First-principles data

Task: estimate the MS2 result for rhombohedral Y2MgB6 (R-3m, No. 166) (remark: doubtful: it includes the strain energy of another functional's geometry).
Answer: mixing enthalpy with respect to P6/mmm YB2 and P6/mmm MgB2 31.38 meV/atom

Task: estimate the LDA result for YMg2B6 (R-3m) (remark: doubtful: it includes the strain energy of another functional's geometry).
Answer: mixing enthalpy with respect to P6/mmm YB2 and P6/mmm MgB2 26.53 meV/atom